{"compound": "clean (001)-oriented C54 TiSi₂ surface", "system": "C atom (bonded to 3 H and C) of intact adsorbed EtSH, θ = 0.64 nm⁻²", "method": "r2SCAN ΔSCF on r2SCAN+rVV10 geometries", "remark": "not checked against measurements; the thin slab distorts; the surface is metastable, as it has a lower form; the hole is probably overscreened in this small cell; a charge-transfer final state, so the main line may lie higher", "core-level C 1s binding-energy shift (relative to C bonded to 3 H and C in gaseous EtSH, after adding the adsorbate-free surface's work function) [eV]": -0.81, "final-state (screening) part of the C 1s shift (relative to C bonded to 3 H and C in gaseous EtSH, after adding the adsorbate-free surface's work function) [eV]": -1.48}
{"compound": "hydroxylated wurtzite ZnO(0001) (5.6 bridging OH/nm²)", "system": "C atom (in C2H5S; bonded to 3 H and C) of the adsorbed product of the step OH* + EtSH → SEt* + H2O, θ = 0.92 nm⁻²", "method": "r2SCAN ΔSCF on r2SCAN+rVV10 geometries", "remark": "not checked against measurements; the slab has an unscreened polarization field; the product may have lower forms", "ΔE_B(C 1s) relative to C bonded to 3 H and C in C2H5SH(g) [eV]": -2.08, "initial-state part of the C 1s shift (relative to C bonded to 3 H and C in gaseous EtSH) [eV]": -0.74, "final-state (screening) part of the C 1s shift (relative to C bonded to 3 H and C in gaseous EtSH) [eV]": -1.34}
{"compound": "clean GaN(101̄0) slab", "system": "C atom (in C2H5O; bonded to 3 H and C) of reacted EtOH (split into C2H5O (on Ga) and H (on N)), θ = 1.01 nm⁻²", "method": "HSE06 ΔSCF on r2SCAN+rVV10 geometries", "remark": "not checked against measurements; other products may be lower", "core-level C 1s binding-energy shift (relative to C bonded to 3 H and C in gaseous EtOH) [eV]": -1.32}
{"compound": "amorphous InGaZnO4 with 6.9 OH per nm²", "system": "C atom (bonded to 3 F and C; one of 2 alike) of intact adsorbed hexafluoroacetylacetone (enol), coverage 0.86 per nm²", "method": "r2SCAN ΔSCF on r2SCAN+rVV10 geometries", "remark": "not checked against measurements; one small patch, and a learned potential made the glass; the surface is metastable, as it has a lower form; at best metastable, as a reacted form is lower; a bond of the surface opens", "C 1s CLS (reference: C in gas-phase Hhfac, bonded to 3 F and C, heavy-neighbour distances 1.32, 1.34, 1.35, 1.54 Å) [eV]": -1.51, "initial-state part of the C 1s shift (relative to C bonded to 3 F and C in gaseous Hhfac, 1.32, 1.34, 1.35 and 1.54 Å from its heavy neighbours) [eV]": -0.56, "final-state (screening) part of the C 1s shift (relative to C bonded to 3 F and C in gaseous Hhfac, 1.32, 1.34, 1.35 and 1.54 Å from its heavy neighbours) [eV]": -0.95}